Simulation summary

SrZrAg2 [P4/mmm]
functional: HSE
remark: without LO-TO splitting
top optical phonon: 139 cm-1

tetragonal AlIn2As2Sb [I-4m2, #119], 4.5 GPa
functional: HSE
calculated smallest direct gap: 1.147 eV